Calculated properties

a-SiO₂ slab with 4.1 surface OH per nm², (cyclopentadienyl)tris(dimethylamido)hafnium adsorbed on a full inhibitor layer of butyltrihydroxysilane (bound by Si(nBu)(OH)3 + H* → SiC4H11O2* + H2O; 2.8 per nm²), less one molecule per cell,, at a gas pressure of 10 Pa, in a 1.45 nm² simulation cell by transition-state theory on r2SCAN+rVV10 (remark: not checked against measurements; a better pose may have been missed; one patch of a glass that a learned potential made; the slab has a lower form; with estimated vibrations) → log10 θeq of the intact molecule at 250 °C, neglecting reactions -8.2
melt-quenched amorphous InGaZnO₄ (quench rate 270 K/ps), Ga atom (bonded to 4 O at 1.82 to 1.94 Å), defect-free quenched configuration #7 by HSE06 on r2SCAN geometries (remark: such values missed their lab check; a learned potential made the glass) → C_Q(⁷¹Ga) 18.9 MHz